Computed values

gas-phase reaction Al(C2H5)2Cp → Al(C2H5)Cp + C2H5 by ωB97M(2)//PBE0-D3(BJ) (remark: not checked against measurements) => heat of reaction, ΔH, at 298 K 306.0 kJ mol⁻¹
initially bare bixbyite In2O3(111), after replacing 1.7 O per nm² by 2 Br each, 1.78 nm² cell by r2SCAN+rVV10 => mean net atomic charge (Bader) before modification, surface In that gains 1 added Br neighbors 1.92 e, mean Bader charge of surface In bonded to 1 added Br, after modification 1.91 e, mean interatomic distance, prior to modification, along the In–O back bonds that stay intact, for surface In binding 1 added Br 2.196 Å, post-modification average In–O back-bond distance (unbroken bonds) at surface In sites with 1 added Br 2.186 Å
*N2H4 → *NH2NH + *H on NH*-precovered Mo(110), 7.1 NH* nm⁻², 1.12 nm² surface supercell by RPBE//rev-vdW-DF2 (remark: the layer has a lower arrangement that the search missed; the layer rearranges into a higher form than its reference, and a lower one may exist; the search may have missed a lower arrangement of the layer; any barrier to entering the layer is left out) => transition-state level on the energy profile, with the gas-phase reactant as zero 0.59 eV
otherwise clean silicon (001)-(2×1) surface, reaction SiH2Cl* → SiHCl* + H* (decomposition of an adsorbed fragment; the group's H moves to a surface Si atom that is three or more bonds from its site, and its Si atom bonds to a surface Si atom that is two bonds from its site) at the two atoms of one dimer (Ge-SiH2Cl and Ge-Cl), A = 2.36 nm² per surface cell by rev-vdW-DF2//r2SCAN+rVV10 (remark: not checked against measurements; other bonds change too) => reaction energy, E(products) − E(reactants) -0.79 eV
orthorhombic Si2Ti in Cmcm, no. 63, off-center F_Si, Si 4c site with nearest-neighbor Si at 2.51 Å by r2SCAN + defect scattering theory (remark: not checked against measurements) => Tr(Δρ0)/(3c) (c → 0) 58.0 μΩ cm per at.%, dilute-limit defect resistivity per at.% for current along a 38.2 μΩ cm per at.%, dρ_0,b/dc (c → 0) 104 μΩ cm per at.%, residual resistivity increase per at.% of defects along [001], dilute limit 31.1 μΩ cm per at.%
monoclinic HfO2 in P21/c, interstitial Ta by DD-RSH-CAM (remark: a lower state may be missing; spin-orbit coupling matters here, and is left out; less sure for a partly filled d or f shell; an unsure finite-size correction; this method missed its lab check) => (5+/4+) CTL above the VBM 2.88 eV, (5+/4+) CTL below the CBM 3.90 eV
non-crystalline In-Ga oxide of metal composition In:Ga = 1:1, O atom (bonded to 1 In and 2 Ga; 2.82 Å from the defect) at an O vacancy (charge 0; the missing O was bonded to 3 In and 1 Ga; nearest metals Ga at 1.7 Å, In at 2.0 Å, In at 2.5 Å, In at 2.7 Å and In at 3.2 Å) by HSE06 on r2SCAN geometries (remark: such values missed their lab check; a learned potential made the glass; it may ionize in a larger cell) => nuclear quadrupole coupling constant C_Q of ¹⁷O 4.08 MHz
hydroxylated monoclinic ZrO2(-111) with 4.5×10¹⁴ cm⁻² bridging OH groups, reaction O-Zr(C5H5)(NMe2)2* + H2O → O-Zr(C5H5)(NMe2)(OH)* + HNMe2 (co-reactant's ligand exchange; following O-H* + ZrCp(NMe2)3 → O-Zr(C5H5)(NMe2)2* + HNMe2; the grafted Zr is bonded to two O of the surface), A = 1.33 nm² per surface cell by HSE06-D3(BJ)//r2SCAN+rVV10 (remark: not checked against measurements) => ΔE_ads before reaction (negative if bound) -1.15 eV, energy change on going from the separated reactants to the separated products -1.01 eV, reaction energy from separated reactants to adsorbed products, before desorption -0.15 eV